PBEsol on HSE06 geometries gives a scandium dopant on a hafnium site paired with a carbon dopant on an oxygen site (ScHf–CO) in ordered Hf0.5Zr0.5O2 [Pc] (polar orthorhombic phase, Hf and Zr in alternate (001) planes, charge 0, spin 1/2, on the O site with 2 Hf and 1 Zr at a mean 2.11 Å, about C1 symmetry, nucleus: O with 2 Zr at 2.12 to 2.25 Å, 1 Sc at 2.14 Å and 1 Hf at 2.21 Å, 2.75 Å from the atom with the most spin) (remark: this charge is never the stable one) an isotropic hyperfine interaction with the oxygen-17 nucleus of -12.2 MHz, an A_dip(¹⁷O) (A∥ = A_iso + 2A_dip) of -5.07 MHz, a ¹⁷O quadrupole coupling constant of -1.09 MHz and a net unpaired spin inside the atomic Voronoi polyhedron of 0.036 electrons. HSE06-D3(BJ)//r²SCAN+rVV10 with a ωB97M-V cluster correction gives the reaction Si-H* + AlCl3 → Si-Cl* + AlHCl2 (ligand's swap with surface hydrogen) on H:Si(100)-2×1 with both atoms of every dimer singly terminated (lateral cell size 1.18 nm²) (remark: not checked against measurements) a ΔE‡ relative to the adsorbed reactants of 0.90 eV, a TS energy relative to isolated reactants of 0.07 eV, a reverse activation energy relative to the adsorbed products of 0.52 eV and an overall barrier Eb (biggest climb from any state to a downstream state, up to and including desorption) of 1.35 eV.